DFT results

Task: estimate the transition-state theory on optB88-vdW//r2SCAN+rVV10 (no better than guessing on published processes) result for the initial uptake of tetrakis(tert-butoxo)hafnium with no inhibitor on bare Cu(111) vs. amorphous Si3N4 (4.3 nm⁻² NH2, 4.3 nm⁻² NH) (p_precursor = 10 Pa) (remark: r2SCAN+rVV10 missed its lab check on sticking probabilities; first steps on ideal surfaces, not a film's selectivity; one patch of a glass that a learned potential made; the limits are for a further step that takes 1 s or no time; the slab has a lower form; this approach missed its lab check on selectivity).
Answer: lower bound on the orders of magnitude by which uptake is faster on Cu(111) than on Si3N4 at 250 °C -3.7, lower bound on the orders of magnitude by which uptake is faster on Cu(111) than on Si3N4 at 350 °C -4.7, upper bound for the uptake rate on Cu(111) relative to that on Si3N4, as log10, at 250 °C -0.7 and upper bound for the uptake rate on Cu(111) relative to that on Si3N4, as log10, at 350 °C -0.3